* Sn ad-cluster of 3 atoms on Rh(111), before reaction with the surface: RPBE (remark: the same calculation in r2SCAN+rVV10 missed its lab check) E_upright/heaped − E_flat 2.07 eV
* amorphous In-Ga mixed oxide with a molar In-to-Ga ratio of 3:1, In atom (bonded to 6 O; 3.79 Å from the defect) at an O vacancy (charge 0; the missing O was bonded to 2 In and 2 Ga; nearest metals Ga at 1.7 Å, In at 2.3 Å, Ga at 2.4 Å, In at 2.5 Å and Ga at 3.5 Å): HSE06 on r²SCAN geometries (remark: such values missed their lab check, which had only other elements; a learned potential made the glass; the structure isn't a minimum in HSE06; it may ionize in a larger cell) C_Q(¹¹⁵In) 69 MHz
* H-covered Si(110) surface, apart from the reacting sites, reaction SiH3Cl(g) → SiH2Cl* + H* (dissociative adsorption) at two top atoms that face each other across a trough (bare Si and bare Si), cell cross-section 1.25 nm² parallel to the surface: r²SCAN+rVV10 (remark: this method missed its lab check on barriers) barrier height referenced to the adsorbed state 0.16 eV, transition state energy with respect to the isolated reactants -0.08 eV, barrier for the reverse reaction 2.34 eV, Ea,overall (largest energy increase from any state to a later one) 0.16 eV
* Zn₂SnO₄ (P₄₁₂₂) with Ce replacing 6.25% of the Zn atoms, i.e. 1.5×10²¹ Ce atoms per cm³, neutral dopant in a periodic supercell, site coordinated by 4 O, undoped r2SCAN lattice parameters, site symmetry 2, without SOC: r²SCAN (remark: not checked against measurements) electron Fermi energy (EF − Ec) from the unperturbed host band structure at the same carrier concentration 1.380 eV, DOS at the Fermi level in the rigid-band approximation (undoped host, same electron density) 2.2e+21 per eV per cm³
* wurtzite Al0.67Sc0.33N with Mg on 4.17% of the cation sites and Ti on 4.17% of the cation sites, stress-free, one quasi-random Al28Sc16Ti2Mg2N48 cell, uniform polarization reversal through the layered hexagonal structure: r²SCAN+rVV10 V/N_cation at the transition state 22.38 Å^3, transition-state c/a ratio 1.304, calculated VBM–CBM gap (at the transition state) 1.66 eV
* 4H-CSi (P6₃mc), Rh_Si, 4H polytype, charge -2, spin 3/2, on the hexagonal site of Si, about C3v symmetry, nucleus: C with 4 Si at 1.86 to 1.91 Å, 4.77 Å from the atom with the most spin, mean of 9 alike: r²SCAN on HSE06 geometries (remark: in a test radical the isotropic part was over 25% off the all-electron value) A_iso(¹³C) 6.92 MHz, dipolar part of the ¹³C hyperfine interaction, (A∥ − A_iso)/2 0.78 MHz
* charge-compensated La/Y co-doped polar orthorhombic HfO₂ (Pca2_1) with La on 3.12% and Y on 3.12% of cation sites and vacancies on 1.56% of O sites, no applied stress, one SQS realization with cell contents Hf₃₀LaYO₆₃: r²SCAN+rVV10 mean Born dynamical charge of La 4.24 e, mean Born dynamical charge of Hf 5.18 e, mean Born dynamical charge of Y 3.99 e, mean Born dynamical charge of O -2.60 e
* orthorhombic S₃Sb₂, Sc_Sb, 4c Wyckoff site, 5 S neighbors, mean distance 2.70 Å: DD-RSH-CAM d_min(Sc–S), q = +2 2.53 Å, displacement of Sc from the lattice site in charge state +2 0.70 Å, d_min(Sc–S), q = 0 2.42 Å, displacement of Sc from the lattice site in charge state 0 0.23 Å, d_min(Sc–S), q = -2 2.49 Å, displacement of Sc from the lattice site in charge state -2 0.10 Å
* ZrO₂:(Ca,Nb) in the polar Pca2₁ phase, on 3.12% and 6.25% of cation sites respectively, zero stress, one Zr₂₉Nb₂CaO₆₄ SQS supercell, coherent switching path through the t-phase: r²SCAN (remark: not checked against measurements) transition-state energy for polarization switching, relative to the initial polar state 34.2 meV per formula unit, end-point energy difference of the switching path (final minus initial) at fixed dopant arrangement -3.3 meV per formula unit, spontaneous polarization Ps (half the switched charge along c) 51.6 μC cm⁻²
* SiH₄(a) → SiH₃(a) + H(a) on Si-terminated NiSi₂(111) predosed to a coverage of 7.8 Cl atoms/nm², 1.15 nm² of surface per periodic cell: harmonic transition-state theory on optB88-vdW//rev-vdW-DF2 (remark: the same calculation in rev-vdW-DF2 missed its lab check on clean surfaces' barriers; the surface itself rearranges; the layer rearranges into a higher form than its reference, and a lower one may exist) log10 k_fwd (s⁻¹) at 200 °C -8.6, log10 k_fwd (s⁻¹) at 300 °C -5.3, log10 k_fwd (s⁻¹) at 400 °C -2.9, log10 of the site-normalized backward rate constant in s⁻¹ at unit coverages, 300 °C 7.0, log10(reaction probability per collision from the gas) at 300 °C, site blocking by the layer ignored -16.9
* a-InGaZnO (In:Ga:Zn = 5:1:3), In atom (bonded to 6 O; 3.44 Å from the defect) at an O vacancy holding one H (charge -1; as H on metal; the missing O was bonded to 3 In and 1 Zn; nearest metals In at 1.6 Å, In at 2.0 Å, Zn at 2.1 Å, In at 2.7 Å and In at 3.4 Å): r²SCAN (remark: such values missed their lab check, which had only other elements; a learned potential made the glass; it may ionize in a larger cell; metals trap two of the electrons, and in HSE06 such forms are almost never as stable as charge +1) C_Q(¹¹⁵In) -192 MHz, asymmetry parameter η of the electric field gradient tensor 0.52
* an intermediate of the gas-phase protolysis PtF6 + HCl → PtClF5 + HF, triplet, whose only reacting bonds are the old Pt-F and the new H-F: ωB97M-V//ωB97X-D3(BJ) (remark: not checked against measurements; strong spin-orbit coupling is left out) ΔH(298 K) relative to separated reactants -90.6 kJ mol⁻¹
* clean In-adatom InN(0001)-(2×2) surface, reaction C3H8(g) → CH(CH3)2* + H* (dissociative adsorption; CH(CH3)2 goes to the In adatom and H to the In rest atom) at an adatom and the nearest rest atom (bare In and bare In), cell cross-section 1.30 nm² parallel to the surface: r²SCAN+rVV10 (remark: not checked against measurements) reaction energy with the separated reactants as the zero of energy, to the product -0.10 eV
* the gas-phase abstraction Ti(CH3)Cl3 + O → Ti(CH2)Cl3 + OH: transition-state theory with Eckart tunneling on ωB97M-V//ωB97X-D3(BJ) (remark: not checked against measurements; a lower saddle may exist) common logarithm of the high-pressure limiting rate coefficient in cm³ molecule⁻¹ s⁻¹ at 100 °C -14.7, common logarithm of the high-pressure limiting rate coefficient in cm³ molecule⁻¹ s⁻¹ at 200 °C -14.2, common logarithm of the high-pressure limiting rate coefficient in cm³ molecule⁻¹ s⁻¹ at 300 °C -13.8, common logarithm of the high-pressure limiting rate coefficient in cm³ molecule⁻¹ s⁻¹ at 400 °C -13.5
* wurtzite Al₀.₆₇Sc₀.₃₃N(0001) film sandwiched between two Pt(111) electrodes under short-circuit boundary conditions, 8 cation planes thick, ordered alloy with zigzag chains of the rarer cation, fcc Pt strained to fit the film, abrupt single-domain model, with Hf in place of all the outermost cations at its top interface: TASK on r²SCAN+rVV10 geometries (remark: not checked against measurements) up-minus-down polarization difference in n-type SBH, averaged over both electrodes -1.06 eV
* Si3N4 on the polar faces of Al0.25Ga0.75N, Ga atom (bonded to 1 H at 1.86 Å and 4 N at 1.97 to 2.02 Å; bonded to the added H; 5.8 Å into the Al0.25Ga0.75N from the interface at the metal face (0001) of Al0.25Ga0.75N) at interstitial H (charge -1; 5.1 Å into the Al0.25Ga0.75N from the interface at the metal face (0001) of Al0.25Ga0.75N) in a stack: HSE06 ΔSCF (remark: atoms' shifts narrowly missed their lab check; one small model of the interface) ΔEB(Ga 2p) with respect to the mean EB inside the Al₀.₂₅Ga₀.₇₅N without the defect -0.70 eV
* W interstitial in a-Al₃O₃N, charge state 0, averaged over cells: HSE06 on r²SCAN geometries (remark: not checked against measurements; a learned potential made the glass; charge or spin leaves the guest in some cells; an electronic state is unsure; a lower path may be missing) migration barrier over 10 Å from the lowest-energy site 4.41 eV
* bare monoclinic HfO2(-111), I atom (bonded to Hf, and to Hf of the surface; I-Hf 2.93 Å, I-surface Hf 3.18 Å) of intact adsorbed HfI4, coverage 0.76 per nm²: PBEsol ΔSCF on r²SCAN+rVV10 geometries (remark: not checked against measurements) chemical shift ΔEb of the iodine 3d5/2 binding energy relative to iodine bonded to hafnium in HfI₄ vapour -2.06 eV
* monoclinic ZrO2 (P21/c), Mn on Zr's site, charge 0, spin 3/2, about C1 symmetry, nucleus: O with 1 Mn at 2.03 Å and 3 Zr at 2.18 to 2.29 Å, 2.03 Å from the atom with the most spin: PBEsol on HSE06 geometries isotropic ¹⁷O hyperfine constant A_iso 0.69 MHz, ¹⁷O dipolar hyperfine coupling T (A∥ = a_iso + 2T) 1.58 MHz, quadrupolar coupling constant χ of oxygen-17 -3.32 MHz, Voronoi spin population of the atom -0.003 electrons
* polar orthorhombic HfO₂ (space group 29) with cation-site Y at 6.25% and compensating O vacancies on 1.56% of the O sublattice, (111) layer, +1% biaxial strain, one quasi-random Hf₃₀Y₂O₆₃ structure, lowest polarization-inversion path found with no constraint on the path, 32 formula units: r²SCAN+rVV10 (remark: the saddle is unconfirmed) V/N_cation at the transition state 33.61 Å^3, calculated VBM–CBM gap (at the transition state) 4.40 eV
* amorphous InGaZnO₄ surface with 6.9 OH groups per nm², band of the C-C stretch of CH3 bonded to C (one mode per cell) at the reacting site after the step O-H* + ZnEt2 → O-ZnEt* + C2H6, cell covering 1.2 square nanometres: r²SCAN+rVV10 (remark: one small patch, and a learned potential made the glass; noisy force constants; the product may have lower forms) interatomic force constant along the bond axis, from the Cartesian Hessian 17.9 eV/Å², contribution of the assigned motion to the band 71 %
* titanium nitride (Ti₂N) (P4₂/mnm), V_N–B complex, B adjacent to 6 Ti, counting the cost of creating the vacancy, α-rhombohedral boron as B source, pure N as sink for the removed atom: r²SCAN+rVV10 on rescaled r²SCAN geometries (remark: not checked against measurements) solution energy without ZPE correction 3.30 eV
* H interstitial in amorphous In-Ga-Zn-O (In:Ga:Zn = 2:1:1), averaged across sites: DD-PBE0 + transition-state theory with r²SCAN prefactors (remark: a learned potential made the glass; not checked against measurements; in r2SCAN it would probably ionise first at some sites) base-10 logarithm of the transition-state-theory rate (per second) of the lowest-barrier H hop between metal neighbors, q = -1, 100 °C 2.6
* diffusion of Mo along the coincidence interface between Rh(111) and Ti-terminated TiN(111), domain-matched at 16:13 surface unit cells, 13.9° twist, TiN carrying strains of -0.4% and -0.4%: GGA-PBEsol (remark: the same calculation in r2SCAN missed its lab check; an idealized interface; metastable, as the host can rebuild around the defect) energy change on segregation from the lowest-energy site in bulk Rh (negative if energetically favourable) 0.16 eV
* amorphous Al₂O₃ at zero adsorbate coverage, ligand transfer O* + MoF6 → O-MoF5* + F*, which hands F to a top Al atom (originally bonded to 3 O), simulation cell with a 1.11 nm² cross-section parallel to the surface: HSE06-D3(BJ)//r²SCAN+rVV10 (remark: not checked against measurements; a ligand has nearly transferred in the adsorbed state; one patch of a glass that a learned potential made) reactant adsorption energy before reaction (negative means binding) -2.52 eV
* amorphous In-Zn mixed oxide with a molar In-to-Zn ratio of 5:1, O atom (neighbours Zn at 2.00 Å (which has 4 O), In at 2.03 Å (5 O), In at 2.23 Å (6 O), In at 2.39 Å (6 O); 2.11 Å from the defect) at an O vacancy (charge +2; the missing O was bonded to 4 In; nearest metals In at 1.8 Å, In at 2.4 Å, In at 2.9 Å, In at 3.0 Å and Zn at 3.2 Å): r²SCAN (remark: not checked against measurements; a learned potential made the glass; without the cell's charged background, about 0.2 eV higher per unit of positive charge; with the core hole its sign may differ) initial-state O 1s core-level shift (CLS) from the mean O binding energy in the defect-free film 0.36 eV, defect-induced initial-state shift in the O 1s binding energy of the same atom 0.66 eV
* cubic O₃Y₂ (Ia3̄), N_O, M_tot = 1 μ_B at q = +4, M_tot = 2 μ_B at q = +3, metastable state at q = +3: HISS (remark: it has rearranged away from the named sites; one charge is never the lowest (negative U); a lower electronic state was found; the host also self-traps holes; such values missed their lab check) photoluminescence linewidth at 0 K for recombination of a valence-band hole with the defect in charge state +3 0.50 eV
* reaction Ni(iPr-dad)2(g) + Al(CH3)3(g) → NiAl(s) + 4 CH3CH(CH3)NCH2(g) + 2/3 CH3CCH(g) + 1/2 C2H4(g) + 1/6 H2(g), iPr-dad: 1,4-diisopropyl-1,4-diazabutadiene: RPBE//rev-vdW-DF2 (remark: this method missed its lab check, putting depositions too far uphill) ZPE-uncorrected reaction energy (electronic energies only) 0.63 eV, ΔrG at 200 °C, pi = 1 bar for every gas -2.23 eV, ΔrG at 300 °C, pi = 1 bar for every gas -2.78 eV, ΔrG at 400 °C, pi = 1 bar for every gas -3.32 eV
* beta-Ga₂O₃ (C2/m), (Hf_Ga–Li_Ga) defect complex, most stable geometry for each charge state: r²SCAN (remark: not checked against measurements) relaxation volume ΔV_rel of the -1 charge state, Fermi energy at the valence band edge 10.1 Å^3, ΔV_rel (q = -1, EF = EC) 2.9 Å^3, biaxial strain coefficient of the formation energy ((001) plane, tensile strain positive) in charge state -1, Fermi energy at the valence-band maximum -140 meV/%, dE^f/dε under [100] uniaxial tension, charge state -1, EF = EV -39 meV/%
* titanium boride (TiB₂) (P6/mmm), Rh diffusion by exchange with a vacancy, substituting for Ti, as a complex with a vacant Ti site: PBEsol on r²SCAN geometries (remark: not checked against measurements; may not be converged with the cell's size) binding energy of the solute–vacancy pair (positive values mean binding) 0.67 eV
* amorphous In-Ga mixed oxide with a molar In-to-Ga ratio of 1:2, In atom (with a share of the trapped electrons; neighbours O at 2.06, 2.28, 2.43 and 2.48 Å; nearest metal Ga at 2.70 Å; 1.53 Å from the defect) at an O vacancy (charge 0; the missing O was bonded to 1 In and 2 Ga; nearest metals Ga at 1.5 Å, In at 1.5 Å, Ga at 2.5 Å, Ga at 3.3 Å and In at 3.4 Å): r²SCAN (remark: not checked against measurements; a learned potential made the glass; with the core hole its sign may differ) initial-state In 1s core-level shift (CLS) from the mean In binding energy in the defect-free film 0.38 eV, defect-induced initial-state shift in the In 1s binding energy of the same atom 0.19 eV
* gaseous Cu(OH)(iPr-amd), name: (N,N'-diisopropylacetamidinato)(hydroxo)copper: G0W0@ωB97X-D3(BJ)//ωB97X-D3(BJ) (remark: not checked against measurements) binding energy of occupied level 37 counted down from the HOMO, degenerate levels counted once 15.1 eV, binding energy of occupied level 38 counted down from the HOMO, degenerate levels counted once 15.2 eV, binding energy of occupied level 39 counted down from the HOMO, degenerate levels counted once 15.3 eV, binding energy of occupied level 40 counted down from the HOMO, degenerate levels counted once 15.4 eV, binding energy of occupied level 41 counted down from the HOMO, degenerate levels counted once 15.5 eV, binding energy of occupied level 42 counted down from the HOMO, degenerate levels counted once 15.5 eV